{"compound": "LaF3(0001)", "system": "reaction La* + CH3CN(g) → La(CH3CN)* at a top La atom (originally bonded to 9 F), 1.33 nm² cell", "method": "HSE06-D3(BJ)//r2SCAN+rVV10", "remark": "not checked against measurements", "reaction energy ΔE for taking up the ligand [eV]": -0.67}
{"compound": "amorphous In-Zn oxide (In:Zn = 1:2)", "system": "O atom (bonded to 4 Zn; 3.15 Å from the defect) at an O vacancy (charge +2; the missing O was bonded to 1 In and 3 Zn; nearest metals In at 2.3 Å, Zn at 2.4 Å, Zn at 2.5 Å, Zn at 2.7 Å and Zn at 3.3 Å)", "method": "HSE06 on r2SCAN geometries", "remark": "such values missed their lab check; a learned potential made the glass", "C_Q(¹⁷O) [MHz]": -2.46}
{"compound": "hydrogen at an interstitial site near the junction of orthorhombic-phase Hf0.5Zr0.5O2(100) and amorphous SiO2", "system": "site in a-SiO2 at 2.7 Å from interface no. 2, bound to 1 O in the +1 state and to 1 Si plus 1 Zr in the -1 state", "method": "r2SCAN", "remark": "one site in one model; one charge is only metastable; its depth differs with its charge; the same calculation in HSE06 missed its lab check", "(+1/0) charge transition level above the VBM of orthorhombic Hf0.5Zr0.5O2 [eV]": 5.86}
{"compound": "hexagonal lanthanum oxide", "system": "Bi_{La} defect", "method": "r2SCAN", "remark": "this charge state isn't settled", "shortest Bi–O separation, defect charge +2 [Å]": 2.13, "off-centre displacement of the Bi atom at charge +2 [Å]": 0.24}
{"compound": "scandium trialuminide", "space_group": "Pm-3m", "system": "free-standing (111) slab, 3.07 nm thick,, thickness: 13 atomic layers, top-side adsorbate: ordered N at 3.5 atoms/nm², temperature: 300 K, transport direction: [10-1]", "method": "RPBE on rescaled r2SCAN geometries", "remark": "not checked against measurements", "ballistic Landauer conductance per unit width at μ − EF = -0.2 eV [G₀/nm]": 14.3, "ballistic Landauer conductance per unit width at μ − EF = -0.1 eV [G₀/nm]": 13.8, "ballistic Landauer conductance per unit width at μ − EF = +0.1 eV [G₀/nm]": 13.9, "ballistic Landauer conductance per unit width at μ − EF = +0.2 eV [G₀/nm]": 14.0}
{"compound": "elementary step CH3C(O)CHCCH* → CH2C(O)CHCCH* + H* at the Al/Ir-terminated (110) surface of IrAl", "method": "optB88-vdW//rev-vdW-DF2", "remark": "not checked against measurements", "reaction energy for separately adsorbed reactants and products [eV]": 0.02}
{"compound": "fcc-Rh(111) with post-deposition-annealed Cl, 4.0 atoms/nm² placed at random", "system": "averaged over 2 configurations, surface cell area 100 Å²", "method": "r2SCAN + Boltzmann transport", "remark": "this method missed its lab check", "non-specularity 1 − p of electron scattering (0 if specular)": 0.901, "thickness-normalised excess resistivity Δρ·d for one surface of a thick film [μΩ cm nm]": 4.68}
{"compound": "α-quartz silica", "system": "B_{Si}–Li_{i} complex, q = 0", "method": "r2SCAN", "mean Bader charge on 2 O atoms at 1.2 Å from the defect centre [e]": -1.61, "mean Bader charge on 2 O atoms at 2.3 Å from the defect centre [e]": -1.61, "mean Bader charge on 2 Si atoms at 2.8 Å from the defect centre [e]": 3.23, "mean Bader charge on 2 O atoms at 3.1 Å from the defect centre [e]": -1.63, "q_Bader(O) for one atom 3.2 Å from the defect center [e]": -1.62, "mean Bader charge on 4 Si atoms at 3.6 Å from the defect centre [e]": 3.23}
{"compound": "substitutional Cl at the O site in low-density amorphous InGaZnO4 (ρ = 5.53 g/cm³)", "system": "first coordination shell of the O site before defect formation: Zn 2.07 Å, In 2.09 Å, In 2.15 Å, Zn 2.17 Å", "method": "HSE06", "remark": "a learned potential made the glass; not checked against measurements; one site in one model", "O vacancy filling energy relative to ½Cl2 (q = 0 empty, q = +1 filled, EF at the CBM, negative if exothermic) [eV]": -1.49, "O vacancy filling energy relative to ½Cl2 (q = +2 empty, q = +1 filled, EF at the CBM, negative if exothermic) [eV]": -1.78}
{"compound": "gaseous BH3(OMe2)", "system": "name: (dimethyl ether)trihydridoboron", "method": "CCSD(T)//ωB97X-D3(BJ)", "remark": "not checked against measurements", "vertical IE [eV]": 10.64, "first adiabatic ionization energy [eV]": 9.03}
{"compound": "o-Hf0.5Zr0.5O2 (Pca2₁, polar)", "system": "(011) film, in-plane biaxial strain +2%, a single quasi-random Hf16Zr16O64 configuration", "method": "r2SCAN+rVV10", "remark": "not checked against measurements", "mean strain-clamped static permittivity, electronic plus ionic": 25.2, "static dielectric constant normal to the film at fixed strain": 25.9, "average high-frequency dielectric constant ε∞": 4.88, "low-frequency dielectric constant along [100], the long axis, at constant strain": 21.5, "strain-clamped static dielectric constant εbb": 26.9, "κ along the polar axis c (static, fixed strain)": 27.1}
{"compound": "an isolated pair of neutral P and Hf atoms", "system": "lowest electronic state found, head-on collision, by centre-of-mass energy", "method": "scalar-relativistic Hartree-Fock", "remark": "not checked against measurements; lacks spin-orbit coupling, which matters here", "classical turning point at 1 eV [Å]": 1.874, "classical turning point at 3 eV [Å]": 1.787, "classical turning point at 10 eV [Å]": 1.590, "classical turning point at 30 eV [Å]": 1.337, "classical turning point at 100 eV [Å]": 1.050, "classical turning point at 300 eV [Å]": 0.805}